Valence-band holes in Sn3SeS2 (space group P-3m1) was studied in r2SCAN with spin–orbit coupling (remark: The undoped crystal's own electrons and holes change the coefficient by 10 μV/K or more up to 10¹⁹ per cm³ at 300 K, up to 10²⁰ at 600 K and up to 10²⁰ at 900 K, and the second set's often at heavier doping and lower temperature too. Those values, of which some even have their sign reversed, hang on the gap, and on giving electrons and holes the same relaxation time. r2SCAN usually makes a gap too narrow. HSE06 gives these bands a gap of 0.17 eV), where its Seebeck coefficient at 900 K and a carrier concentration of 1e+18 cm⁻³ equals -15 μV/K, its Seebeck coefficient at 900 K and a carrier concentration of 1e+19 cm⁻³ equals 6 μV/K, its Seebeck coefficient at 900 K and a carrier concentration of 1e+20 cm⁻³ equals 136 μV/K and its Seebeck coefficient at 900 K and a carrier concentration of 1e+21 cm⁻³ equals 98 μV/K.
Within HSE06 with spin–orbit coupling, valence-band holes in PbB4O7 (space group Pmn2_1) is found to have a Seebeck coefficient at 900 K and a carrier concentration of 1e+18 cm⁻³ of 738 μV/K, a Seebeck coefficient at 900 K and a carrier concentration of 1e+19 cm⁻³ of 540 μV/K, a Seebeck coefficient at 900 K and a carrier concentration of 1e+20 cm⁻³ of 344 μV/K and a Seebeck coefficient at 900 K and a carrier concentration of 1e+21 cm⁻³ of 170 μV/K.
Valence-band holes in La2O5C (space group C2/c) was studied in r2SCAN with spin–orbit coupling, where its Seebeck coefficient at 900 K and a carrier concentration of 1e+18 cm⁻³ equals 761 μV/K, its Seebeck coefficient at 900 K and a carrier concentration of 1e+19 cm⁻³ equals 562 μV/K, its Seebeck coefficient at 900 K and a carrier concentration of 1e+20 cm⁻³ equals 364 μV/K and its Seebeck coefficient at 900 K and a carrier concentration of 1e+21 cm⁻³ equals 165 μV/K.
Valence-band holes in Al2SrH2 (space group P-3m1) was studied in HSE06 with spin–orbit coupling, where its Seebeck coefficient at 900 K and a carrier concentration of 1e+18 cm⁻³ equals -34 μV/K, its Seebeck coefficient at 900 K and a carrier concentration of 1e+19 cm⁻³ equals -31 μV/K, its Seebeck coefficient at 900 K and a carrier concentration of 1e+20 cm⁻³ equals 0 μV/K and its Seebeck coefficient at 900 K and a carrier concentration of 1e+21 cm⁻³ equals 49 μV/K.
Within HSE06 with spin–orbit coupling, conduction-band electrons in Nb3TeCl7 (space group P-3m1) (remark: The electrons are so heavy that they may hop rather than move in bands, which the calculation assumes) is found to have a Seebeck coefficient at 900 K and a carrier concentration of 1e+18 cm⁻³ of -777 μV/K, a Seebeck coefficient at 900 K and a carrier concentration of 1e+19 cm⁻³ of -590 μV/K, a Seebeck coefficient at 900 K and a carrier concentration of 1e+20 cm⁻³ of -391 μV/K and a Seebeck coefficient at 900 K and a carrier concentration of 1e+21 cm⁻³ of -185 μV/K.
Within r2SCAN with spin–orbit coupling, valence-band holes in BiPtSc (space group F-43m) (remark: The undoped crystal's own electrons and holes change the coefficient by 10 μV/K or more up to 10¹⁹ per cm³ at 300 K, up to 10²⁰ at 600 K and up to 10²⁰ at 900 K, and the second set's often at heavier doping and lower temperature too. Those values, of which some even have their sign reversed, hang on the gap, and on giving electrons and holes the same relaxation time. HSE06 gives these bands no gap) is found to have a Seebeck coefficient at 900 K and a carrier concentration of 1e+18 cm⁻³ of -3 μV/K, a Seebeck coefficient at 900 K and a carrier concentration of 1e+19 cm⁻³ of 15 μV/K, a Seebeck coefficient at 900 K and a carrier concentration of 1e+20 cm⁻³ of 119 μV/K and a Seebeck coefficient at 900 K and a carrier concentration of 1e+21 cm⁻³ of 75 μV/K.
Within HSE06 with spin–orbit coupling, valence-band holes in vlodavetsite (Ca2Al(SO4)2ClF2·4H2O) (remark: The holes are so heavy that they may hop rather than move in bands, which the calculation assumes) is found to have a Seebeck coefficient at 900 K and a carrier concentration of 1e+18 cm⁻³ of 817 μV/K, a Seebeck coefficient at 900 K and a carrier concentration of 1e+19 cm⁻³ of 619 μV/K, a Seebeck coefficient at 900 K and a carrier concentration of 1e+20 cm⁻³ of 420 μV/K and a Seebeck coefficient at 900 K and a carrier concentration of 1e+21 cm⁻³ of 218 μV/K.
Valence-band holes in Ga4As3N (space group P-43m) was studied in HSE06 with spin–orbit coupling, where its Seebeck coefficient at 900 K and a carrier concentration of 1e+18 cm⁻³ equals -5 μV/K, its Seebeck coefficient at 900 K and a carrier concentration of 1e+19 cm⁻³ equals 12 μV/K, its Seebeck coefficient at 900 K and a carrier concentration of 1e+20 cm⁻³ equals 145 μV/K and its Seebeck coefficient at 900 K and a carrier concentration of 1e+21 cm⁻³ equals 158 μV/K.
Conduction-band electrons in Sr6YRhB6O18 (space group R-3) was studied in HSE06 with spin–orbit coupling (remark: The electrons are so heavy that they may hop rather than move in bands, which the calculation assumes), where its Seebeck coefficient at 900 K and a carrier concentration of 1e+18 cm⁻³ equals -787 μV/K, its Seebeck coefficient at 900 K and a carrier concentration of 1e+19 cm⁻³ equals -588 μV/K, its Seebeck coefficient at 900 K and a carrier concentration of 1e+20 cm⁻³ equals -389 μV/K and its Seebeck coefficient at 900 K and a carrier concentration of 1e+21 cm⁻³ equals -184 μV/K.
Holes in BaAg2SnSe2S2 (space group C2) was studied in HSE06 with spin–orbit coupling, where its Seebeck coefficient at 900 K and a carrier concentration of 1e+18 cm⁻³ equals 528 μV/K, its Seebeck coefficient at 900 K and a carrier concentration of 1e+19 cm⁻³ equals 333 μV/K and its Seebeck coefficient at 900 K and a carrier concentration of 1e+20 cm⁻³ equals 154 μV/K.
Conduction-band electrons in Ag3AsSe4 (space group I-42m) was studied in HSE06 with spin–orbit coupling, where its Seebeck coefficient at 900 K and a carrier concentration of 1e+18 cm⁻³ equals -269 μV/K, its Seebeck coefficient at 900 K and a carrier concentration of 1e+19 cm⁻³ equals -216 μV/K and its Seebeck coefficient at 900 K and a carrier concentration of 1e+20 cm⁻³ equals -140 μV/K.
Within HSE06 with spin–orbit coupling, valence-band holes in AlGaMgSe4 (space group I-4) is found to have a Seebeck coefficient at 900 K and a carrier concentration of 1e+18 cm⁻³ of 775 μV/K, a Seebeck coefficient at 900 K and a carrier concentration of 1e+19 cm⁻³ of 576 μV/K, a Seebeck coefficient at 900 K and a carrier concentration of 1e+20 cm⁻³ of 379 μV/K and a Seebeck coefficient at 900 K and a carrier concentration of 1e+21 cm⁻³ of 190 μV/K.
Within HSE06 with spin–orbit coupling, valence-band holes in KMgN2H3 (space group Pnma) is found to have a Seebeck coefficient at 900 K and a carrier concentration of 1e+18 cm⁻³ of 740 μV/K, a Seebeck coefficient at 900 K and a carrier concentration of 1e+19 cm⁻³ of 542 μV/K, a Seebeck coefficient at 900 K and a carrier concentration of 1e+20 cm⁻³ of 342 μV/K and a Seebeck coefficient at 900 K and a carrier concentration of 1e+21 cm⁻³ of 133 μV/K.
Conduction-band electrons in α-Ga2O3 was studied in r2SCAN with spin–orbit coupling, where its Seebeck coefficient at 900 K and a carrier concentration of 1e+18 cm⁻³ equals -461 μV/K, its Seebeck coefficient at 900 K and a carrier concentration of 1e+19 cm⁻³ equals -267 μV/K and its Seebeck coefficient at 900 K and a carrier concentration of 1e+20 cm⁻³ equals -103 μV/K.
Conduction-band electrons in Bi4SiSe7 (space group P-3m1) was studied in r2SCAN with spin–orbit coupling (remark: The undoped crystal's own electrons and holes change the coefficient by 10 μV/K or more up to 10¹⁸ per cm³ at 300 K, up to 10¹⁹ at 600 K and up to 10²⁰ at 900 K, and the second set's often at heavier doping and lower temperature too. Those values hang on the gap, and on giving electrons and holes the same relaxation time. r2SCAN usually makes a gap too narrow. HSE06 gives these bands a gap of 0.22 eV), where its Seebeck coefficient at 900 K and a carrier concentration of 1e+18 cm⁻³ equals -89 μV/K, its Seebeck coefficient at 900 K and a carrier concentration of 1e+19 cm⁻³ equals -96 μV/K and its Seebeck coefficient at 900 K and a carrier concentration of 1e+20 cm⁻³ equals -117 μV/K.
Conduction-band electrons in Ti3La4O12 (space group R-3) was studied in r2SCAN with spin–orbit coupling, where its Seebeck coefficient at 900 K and a carrier concentration of 1e+18 cm⁻³ equals -856 μV/K, its Seebeck coefficient at 900 K and a carrier concentration of 1e+19 cm⁻³ equals -658 μV/K, its Seebeck coefficient at 900 K and a carrier concentration of 1e+20 cm⁻³ equals -459 μV/K and its Seebeck coefficient at 900 K and a carrier concentration of 1e+21 cm⁻³ equals -258 μV/K.
Within HSE06 with spin–orbit coupling, conduction-band electrons in Bi2SeS2 (space group R-3m) is found to have a Seebeck coefficient at 900 K and a carrier concentration of 1e+18 cm⁻³ of -238 μV/K, a Seebeck coefficient at 900 K and a carrier concentration of 1e+19 cm⁻³ of -281 μV/K and a Seebeck coefficient at 900 K and a carrier concentration of 1e+20 cm⁻³ of -124 μV/K.
Within r2SCAN with spin–orbit coupling, electrons in PbMgF6 (space group R-3) is found to have a Seebeck coefficient at 900 K and a carrier concentration of 1e+18 cm⁻³ of -618 μV/K, a Seebeck coefficient at 900 K and a carrier concentration of 1e+19 cm⁻³ of -420 μV/K, a Seebeck coefficient at 900 K and a carrier concentration of 1e+20 cm⁻³ of -229 μV/K and a Seebeck coefficient at 900 K and a carrier concentration of 1e+21 cm⁻³ of -79 μV/K.
Within HSE06 with spin–orbit coupling, conduction-band electrons in NbMgLaSrO6 (space group I-4) is found to have a Seebeck coefficient at 900 K and a carrier concentration of 1e+18 cm⁻³ of -827 μV/K, a Seebeck coefficient at 900 K and a carrier concentration of 1e+19 cm⁻³ of -628 μV/K, a Seebeck coefficient at 900 K and a carrier concentration of 1e+20 cm⁻³ of -430 μV/K and a Seebeck coefficient at 900 K and a carrier concentration of 1e+21 cm⁻³ of -234 μV/K.
Within r2SCAN+U with spin–orbit coupling, conduction-band electrons in Ni3Ca2O8 (space group C2/m) (remark: The undoped crystal's own electrons and holes change the coefficient by 10 μV/K or more up to 10¹⁹ per cm³ at 900 K, and the second set's often at heavier doping and lower temperature too. Those values hang on the gap, and on giving electrons and holes the same relaxation time. HSE06 gives these bands a gap of 2.47 eV) is found to have a Seebeck coefficient at 900 K and a carrier concentration of 1e+18 cm⁻³ of -454 μV/K, a Seebeck coefficient at 900 K and a carrier concentration of 1e+19 cm⁻³ of -592 μV/K, a Seebeck coefficient at 900 K and a carrier concentration of 1e+20 cm⁻³ of -405 μV/K and a Seebeck coefficient at 900 K and a carrier concentration of 1e+21 cm⁻³ of -208 μV/K.
Valence-band holes in SnZnAs2 (space group P-4m2) was studied in HSE06 with spin–orbit coupling, where its Seebeck coefficient at 900 K and a carrier concentration of 1e+18 cm⁻³ equals -37 μV/K, its Seebeck coefficient at 900 K and a carrier concentration of 1e+19 cm⁻³ equals 371 μV/K, its Seebeck coefficient at 900 K and a carrier concentration of 1e+20 cm⁻³ equals 230 μV/K and its Seebeck coefficient at 900 K and a carrier concentration of 1e+21 cm⁻³ equals 98 μV/K.
Within r2SCAN with spin–orbit coupling, holes in Mg2ZnS3 (space group Cc) is found to have a Seebeck coefficient at 900 K and a carrier concentration of 1e+18 cm⁻³ of 796 μV/K, a Seebeck coefficient at 900 K and a carrier concentration of 1e+19 cm⁻³ of 598 μV/K, a Seebeck coefficient at 900 K and a carrier concentration of 1e+20 cm⁻³ of 400 μV/K and a Seebeck coefficient at 900 K and a carrier concentration of 1e+21 cm⁻³ of 206 μV/K.
Within HSE06 with spin–orbit coupling, conduction-band electrons in ordered Mg0.75Hg0.25Se (space group Pmn2_1) is found to have a Seebeck coefficient at 900 K and a carrier concentration of 1e+18 cm⁻³ of -435 μV/K, a Seebeck coefficient at 900 K and a carrier concentration of 1e+19 cm⁻³ of -243 μV/K and a Seebeck coefficient at 900 K and a carrier concentration of 1e+20 cm⁻³ of -90 μV/K.
Conduction-band electrons in Mo3RbSe3 (space group P6_3/m) was studied in r2SCAN with spin–orbit coupling (remark: The undoped crystal's own electrons and holes change the coefficient by 10 μV/K or more up to 10²⁰ per cm³ at 300 K, up to 10²⁰ at 600 K and up to 10²¹ at 900 K, and the second set's often at heavier doping and lower temperature too. Those values hang on the gap, and on giving electrons and holes the same relaxation time. r2SCAN can close a real gap. HSE06 gives these bands no gap), where its Seebeck coefficient at 900 K and a carrier concentration of 1e+18 cm⁻³ equals -7 μV/K, its Seebeck coefficient at 900 K and a carrier concentration of 1e+19 cm⁻³ equals -7 μV/K, its Seebeck coefficient at 900 K and a carrier concentration of 1e+20 cm⁻³ equals -6 μV/K and its Seebeck coefficient at 900 K and a carrier concentration of 1e+21 cm⁻³ equals -15 μV/K.